Ti2Ga5 in P4/mbm, (100) surface, 9.0 Å film | GGA-PBEsol | work function: 3.90 eV
ZrGe3 in Cmcm, (001) slab, 11.5 Å thick | GGA-PBEsol | surface formation energy: 1.12 J/m²
ScBiS3 in P2_1/m, P_S center (next to 3 Bi), 1 in every 24 substituted | MACE-MPA-0 (machine-learned potential) | substitution energy: 1.48 eV
TiMo2Al in F-43m, Ga_Al center, 1 in every 16 substituted | OFR2 | DOS within ~0.4 eV of E_F: 0.901 states/eV per atom
Tl6SePo2 in C2/m, (100) slab, 8.9 Å thick | r2SCAN-L | work function: 4.04 eV
VNiGa in P63/mmc | HSE03 | theoretical band-gap energy: 0.00 eV
ordered AlAs0.25Sb0.75 in P3m1, (11-20) slab, 8.5 Å thick | r²SCAN | surface formation energy: 0.56 J/m²
Pb5Sn2Se7 in C2/m, (010) slab, 13.4 Å thick | HSE | ionization potential (IP): 4.48 eV
Fe3Pt13 in Amm2, V_Pt^0 center (site 4 of 7), 32-atom supercell | r²SCAN | DOS within ~0.4 eV of E_F: 0.847 states/eV per atom | electron spin polarization in an energy window around E_F: -22.82 % | M_tot per cell: 29.1 μB | largest on-site spin moment: 3.439 μB
Ba2MgP2 in Ibam, neutral Li interstitial, 30-atom cell | HSE | theoretical max. energy gap near E_F: 1.478 eV | theoretical energy gap between occupied and unoccupied states: 0.000 eV
Ti3Ta3V2C4 in P3m1 | r2SCAN+rVV10 | DOS within ~0.4 eV of E_F: 0.544 states/eV per atom | electron spin polarization in an energy window around E_F: 23.81 % | largest on-site spin moment: 1.942 μB
YTaIr2Sb2 in Pmn2_1, (110) slab, 12.0 Å thick | SCAN+rVV10 | ionization potential (IP): 3.94 eV
K3Na3Bi2 in P3m1 | r²SCAN | E_form: -0.51 eV/atom
ordered Rb0.2Na0.8I in C2/m, (010) slab, 6.9 Å thick | r²SCAN | ionization potential (IP): 5.53 eV
Mg3Co4Si4 in I-43m | optB88-vdW | DOS within ~0.4 eV of E_F: 0.414 states/eV per atom
K2Pb2Ge2O7 in P-3 | MACE-MPA-0 (machine-learned potential) | bulk modulus K: 38 GPa
Nb3Te5Se in Cm | LDA | DOS within ~0.4 eV of E_F: 0.773 states/eV per atom | mixing energy relative to NbSe2 and NbTe2 in the R3m structure: 6.801 meV atom⁻¹
PtZn2Al in P6_3/mmc | GGA-PBEsol | DOS within ~0.4 eV of E_F: 0.224 states/eV per atom
Ba2InPbP, (010) film, about 10 Å thick (on the ordered crystal's own axes), with Al for the outermost In | HSEsol | theoretical band-gap energy: 0.55 eV
La2Zn4GaAl3 in P-4m2, V_La^0 center, 30-atom supercell | r²SCAN | mean radial displacement of the defect's first coordination shell (positive outward): -0.005 angstrom | largest atomic shift in the host crystal: 0.106 angstrom
CuF3 in C2/m | LDA | theoretical band-gap energy: 0.42 eV
1T-NbS2, C_S center, dopant: C, 12.5% | r²SCAN | DOS within ~0.4 eV of E_F: 0.348 states/eV per atom
Cd2AlBiO6 in R3, V_Bi^0 center, 40-atom supercell | evGW0@r2SCAN (remark: doubtful) | theoretical max. energy gap near E_F: 1.007 eV | theoretical energy gap between occupied and unoccupied states: 1.007 eV
zincblende LiBr, Te_Br center, 1 in every 27 substituted | MACE-MPA-0 (machine-learned potential) | substitution energy: 3.37 eV